Computed values

NaCr2S4 (space group P2/m, monoclinic), (101) slab by r2SCAN meta-GGA → surface energy γ 0.44 J/m^2
pyrite-type MgSe2 (space group Pa-3, cubic) by r²SCAN+rVV10 → calculated band-gap energy 2.06 eV
AsSe2 (space group C2, monoclinic) by r²SCAN+rVV10 → formation energy from the elements -0.10 eV/atom
rocksalt ScS (space group Fm-3m, cubic) by a learned potential, harmonic, on a structure that the potential relaxed and DFT didn't → frequency of the softest zone-centre optic mode with a machine-learning interatomic potential (negative when imaginary) 339 1/cm, maximum phonon frequency at Γ from a machine-learned interatomic potential (no NAC) 339 1/cm, phonon ω_min over cell-doubling q (ML potential, < 0 if imaginary) 91 1/cm, wavenumber of the largest imaginary mode from a machine-learned force field (written as negative, 0 if absent) 0 1/cm, upper limit of the phonon spectrum predicted by an ML potential 350 1/cm, MLIP-predicted mean phonon wavenumber 231 1/cm
SrNi2GeAs (space group I4mm), (105) surface, no spin by DFT (PBEsol) → surface energy γ 0.98 J/m^2
SrCaS2 (space group P4/mmm, tetragonal), (001) slab by r2SCAN meta-GGA → surface energy γ 0.47 J/m^2
IrSbTe (space group P213) by r2SCAN meta-GGA → bulk elastic modulus 133 GPa
α-Cu3V2O8 (space group P-1, triclinic) by r²SCAN+DMFT at 600 K, paramagnetic → maximum instantaneous local moment along a single axis (DMFT) 0.94 μB, largest screened local moment along one axis from paramagnetic DMFT 0.80 μB